formula & symmetry & case & functional & remark & result \\
\hline
monoclinic Ga2O3 & - & C(O)–Fe(Ga), charge +3, spin 2, on the Ga site with 6 O at a mean 2.00 Å and the O site with 3 Ga at a mean 1.87 Å, about Cs symmetry, nucleus: Ga with 4 O at 1.79 to 1.92 Å, 2.8 Å from the atom with the most spin, mean of 2 alike & DD-PBE0 on HSE06 geometries & - & quadrupole coupling eQVzz/h of ⁶⁹Ga 35.8 MHz; net spin on the atom (in its Voronoi cell) 0.000 electrons \\
clean Al(111) & - & band of the umbrella of CH3 bonded to N (2 modes per cell) at the reacting site after the step SiMe3* → SiMe2* + Me* (earlier: SiMe3(NMe2) dissociates at its bond to NMe2), 1.1 nm² cell & rev-vdW-DF2 & not checked against measurements; the product may have lower forms & infrared intensity (per cell, field normal to the surface) 0.2 km/mol \\
amorphous GeS2 & - & one triplet O2 molecule, at one cell's bottleneck, centred 2.42 Å from the nearest atom of the undisturbed glass, closest contact O to S 2.94 Å & PBE0-D3(BJ) on r2SCAN+rVV10 geometries & not checked against measurements; a learned potential made the glass; the search can miss sites where the gas takes an electron or reacts; the top is approximate, as no saddle converged & barrier to permeation (highest point of the easiest path through the glass, relative to the free gas) 0.48 eV; barrier to diffusion (highest point of the easiest path through the glass, relative to the lowest site) 0.65 eV \\
tetragonal (P42/nmc) phase of ZrO2 doped with La on 6.25% of cation sites, with 1.56% of the O sites vacant for charge compensation & - & clamped to the polar phase's (001) plane at -2% biaxial strain, in its own lowest orientation, one quasi-random Zr30La2O63 cell & HSE06 on r2SCAN+rVV10 geometries & not checked against measurements & highest filled level relative to the polar Pca21 film's (aligned at the anions) -0.09 eV; lowest empty level relative to the polar Pca21 film's (aligned at the anions) 0.52 eV \\
silver in place of an palladium atom in amorphous Pd80Si20 & - & mean over sites & RPBE on r2SCAN geometries & the same calculation in r2SCAN missed its lab check; a learned potential made the glass; some hops differ from the host atom's; only 2 sites gave a value; sites were chosen for an easy hop of the host's atom & activation energy of the vacancy hop relative to Pd's own (barrier difference less binding) -0.21 eV \\
P21/c-phase Hf0.5Zr0.5O2 with 3.12% of cation sites Al, 3.12% of cation sites Gd and 1.56% of O sites vacant to compensate charge & - & stress-free, one quasi-random Hf15Zr15AlGdO63 cell & PBEsol & not checked against measurements & shortest edge of the pseudocubic cell 5.124 Å; middle edge of the pseudocubic cell 5.189 Å; longest edge of the pseudocubic cell 5.274 Å \\
BN & F-43m & Mg(B)–S(N), charge 0, atom: S with 3 B at 1.78 Å and 1 Mg at 2.16 Å, part of the defect & HSE06 ΔSCF on r2SCAN geometries & such values missed their lab check, which had only other elements & core-level S 2p binding-energy shift (relative to S on N's site at charge +1) -1.81 eV \\
beta-Si3N4 & - & H(i)–H(i), net spin 1 μB at charge -1 and 0 μB at charge -2, in a metastable form at charge -2 & HSE06 & one charge is never the lowest (negative U); the pair isn't bound at some charges; from an extrapolated curve; such barriers missed their lab check, and real ones can be far lower & Marcus capture barrier (electron capture at charge -1) 0.27 eV; classical capture barrier from the configuration-coordinate curves (hole capture at charge -2) 2.23 eV; Marcus capture barrier (hole capture at charge -2) 1.74 eV \\